1. Mo3 Pd1 Se8 (space group R-3): AM05 (remark: doubtful: it includes the strain energy of another functional's geometry) formation energy referenced to the Pa-3 phases of PdSe₂ and MoSe₂ -66.03 meV/atom